Simulation summary

crystal	method	remark	result
Sb/1T-HfSe<sub>2</sub> monolayer with one upper-face Se monovacancy (one Sb atom, no substrate)	r2SCAN+rVV10	this method missed its lab check; may not be converged	binding energy (at its deepest site, against the free atom, positive if bound) 3.44 eV; energy relative to the free atom (at the transition state for passing through) 0.69 eV; energy relative to bulk Sb (at its deepest site) -0.65 eV; energy relative to bulk Sb (at the transition state for passing through) 3.48 eV; energy relative to an adatom on the pristine sheet (at its deepest site) -3.08 eV; energy relative to an adatom on the pristine sheet (at the transition state for passing through) 1.05 eV
one W atom on a free-standing 1H-MoS<sub>2</sub> sheet with a MoS3 vacancy complex cut from the top side, three S neighbours of the missing Mo being absent	RPBE on r2SCAN+rVV10 geometries	the same calculation in r2SCAN+rVV10 missed its lab check	binding energy (at its deepest site, against the free atom, positive if bound) 8.49 eV; energy relative to the free atom (at the transition state for passing through) -8.12 eV; energy relative to an adatom on the pristine sheet (at its deepest site) -7.19 eV; energy relative to an adatom on the pristine sheet (at the transition state for passing through) -6.82 eV
one Pt atom on defect-free freestanding single-layer 1T-HfSe<sub>2</sub>	RPBE on r2SCAN+rVV10 geometries	the same calculation in r2SCAN+rVV10 missed its lab check; may not be converged	binding energy (at its deepest site, against the free atom, positive if bound) 3.69 eV; energy relative to the free atom (at the transition state for passing through) -2.23 eV
single Ru atom on suspended 1H-MoS<sub>2</sub> monolayer with a 21.8° 5-7 tilt grain boundary having Mo-Mo bonds	RPBE on r2SCAN+rVV10 geometries	the same calculation in r2SCAN+rVV10 missed its lab check	binding energy (at its deepest site, against the free atom, positive if bound) 4.76 eV; energy relative to the free atom (at the transition state for passing through) -3.59 eV; energy relative to an adatom on the pristine sheet (at its deepest site) -2.50 eV; energy relative to an adatom on the pristine sheet (at the transition state for passing through) -1.33 eV